Calculated properties

## α-cristobalite SiO2(101) surface with 4.9 single silanol groups per nm², band of the skeletal bend at CH bonded to two C and Hf (mixed with the skeletal bend at Hf bonded to 11 C and O; the highest in wavenumber of 3 such; 2 modes per cell) at the reacting site after the step O-H* + Hf(MeCp)2Me(OMe) → O-Hf(MeCp)2Me* + MeOH, 1.6 nm² surface cell
r²SCAN+rVV10 results
remark: such values missed their lab check in r2SCAN+rVV10; the product may have lower forms
harmonic wavenumber (intensity-weighted mean): 870 cm-1
harmonic wavenumber with D in place of H: 867 cm-1